Computed values

Crystal & System & Method & Remark & Stable charge with the Fermi level at the VBM of amorphous InGaZn4O7 [e] & Stable charge with the Fermi level at the CBM of amorphous InGaZn4O7 [e] \\
\hline
substitutional N on an O site near the amorphous HfO$_2$/amorphous InGaZn$_4$O$_7$ interface & site with 1 Ga, 1 In and 2 Zn neighbors in amorphous InGaZn$_4$O$_7$, 1.9 Å away from interface 2 & HISS & one site in one model; shallow levels aren't counted; a nearby site is lower; a lower state of another sort isn't counted; includes a wider rearrangement of the stack; a more oxidized form may be more stable & 5 & -1 \\
interstitial oxygen near the interface between amorphous Al$_2$O$_3$ and the underlying amorphous InGaZn$_4$O$_7$ & depth of 5.1 Å in amorphous Al$_2$O$_3$ from interface 1, 3 Al neighbor(s) in charge state 0, 3 Al neighbor(s) in charge state -2 & TASK & one site in one model; shallow levels aren't counted; the defect moves or rebonds away from this site & 0.00 & -2 \\